{"formula": "initially clean Ge(100)-p(2×2) with buckled dimers after adsorption of 3.1 HBr molecules per nm²", "case": "periodic surface cell, 1.28 nm² in area", "xc": "r²SCAN+rVV10", "remark": "from a provisional projection", "mean Br-Ge ICOHP (added Br bonded to 1 Ge) [eV]": -5.64, "mean Br-Ge bond order ICOBI (added Br bonded to 1 Ge)": 0.90}